First-principles data

[DFT-PBE] MgPt2In3 (R3m, no. 160), substitutional Au on the Pt site (AuPt) (next to 5 In and 3 Mg), 1/8 substitution: unit cell dimension a = 4.556 Å, unit cell dimension c = 22.36 Å, mean distance between the dopant and its 8 nearest neighbours = 2.844 Å, relative change in volume per atom = 0.897 %
[rev-vdW-DF2] β-Sn3N4 (P63/m), (0001) surface, 3.4 Å film (remark: doubtful: it includes the strain energy of another functional's geometry): surface energy γ = 1.07 J/m2
[PET-OMat-S (machine-learned potential)] HfSeTe (P3m1, no. 156), two-dimensional crystal, 1L (remark: doubtful: it includes the strain energy of another functional's geometry): formation energy = -1.08 eV/atom
[PBEsol+D3(BJ)] B1 LaS (001) surface, 5.8-Å-thick slab: work function = 2.39 eV [observed: LaS (phase not stated): work function 4.15 eV (1700 K, thermionic emission)]
[DFT-r2SCAN] CdBe4S3Se2 (Cm), neutral O interstitial, 30-atom cell: largest displacement magnitude among host-lattice atoms = 0.380 Å
[DFT-PBEsol] TiFeH2 (Cmmm), Al substituting for Fe, 25% Al: density of states within about 0.4 eV of the Fermi energy = 0.553 states/eV per atom, spin polarization P close to the Fermi level = 0.55 %, total spin moment per cell = 0.629 Bohr magnetons, maximum site-projected spin moment = 1.016 Bohr magnetons
[DFT-r2SCAN] TaNb2C3 (010) surface (Immm, no. 71), 6.7-Å-thick slab: density of states within about 0.2 eV of the Fermi energy = 0.374 states/eV per atom
[SevenNet-l3i5 (machine-learned potential)] CuPt-ordered Ga2PAs, neutral Ga on the P site (GaP), vs. pure elements, 28 atoms/cell: energy of formation = 1.46 eV
[DFT-PBE] t-HfO2 (100) surface, 8.9-Å-thick slab: EA = 1.84 eV [observed: HfO2 (phase not stated): electron affinity 2.7 eV]
[DFT-PBEsol] V2TaNbO8 (Pmm2): total magnetic moment per atom = 0.33 μ_B/atom
[DFT-PBEsol] GeSiC (010) surface (Imm2, no. 44), 3.4-Å-thick slab: surface energy γ = 0.96 J/m2
[DFT-PBEsol] C (Fd-3m, no. 227): unit cell dimension a = 3.557 Å, density ρ = 3.546 g cm⁻³, mean distance to the closest neighbouring atom = 1.540 Å, average distance between C and its 4 nearest neighbours = 1.540 Å [observed: a = 3.567 Å (diamond, 298 K, natural specimen, X-ray diffraction), density 3.51 g/cm³ (diamond, 298 K, type I)]
[DFT-PBEsol] NiPdGe (P-62m, no. 189): atomic volume = 13.2 Å³/atom
[DFT-PBE] Al3As2Sb (11-20) surface (P3m1, no. 156), 4.2-Å-thick slab: EA = 3.68 eV
[PBE0@PBE] CdZnTe2 (R3m), (11-20) surface, 8.9 Å film: theoretical lowest direct bandgap = 3.067 eV
[DFT-PBE] Hf2ZrCN2 (Imm2, no. 44), neutral N on the C site (NC), 30 atoms per supercell: mean outward displacement of first-shell atoms from the defect site = 0.016 Å, largest displacement magnitude among host-lattice atoms = 0.022 Å
[DFT-PBEsol] Si7C (P-43m, no. 215): density of states within about 0.4 eV of the Fermi energy = 0.095 states/eV per atom
[RPBE] WMoO6 (P4cc): theoretical largest energy gap near the Fermi level = 0.743 eV, theoretical ε(lowest unoccupied) − ε(highest occupied) = 0.743 eV
[DFT (LDA)] Ga2SeS (P63mc, no. 186), -1.5% biaxial strain in the (0001) plane: theoretical largest energy gap near the Fermi level = 1.265 eV, theoretical ε(lowest unoccupied) − ε(highest occupied) = 1.265 eV
[DFT (LDA)] MoTe2, two-dimensional crystal: density of states within about 0.4 eV of the Fermi energy = 0.317 states/eV per atom
[DFT (LDA)] Sn2AsBr (Pmn21, no. 31), two-dimensional crystal, 1L: ionisation energy = 5.41 eV
[PET-OMAD-S (machine-learned potential)] In2PSb (11-20) surface (R3m, no. 160), 4.4-Å-thick slab: surface energy γ = 0.41 J/m2
[DFT-HSE06] KNa2Cl3 (Immm), (010) surface, 11.8 Å film: theoretical lowest direct bandgap = 6.226 eV
[LAK] W2MoSi6 (Fmmm, no. 69), neutral Si on the W site (SiW), 27 atoms per supercell: density of states within about 0.4 eV of the Fermi energy = 0.193 states/eV per atom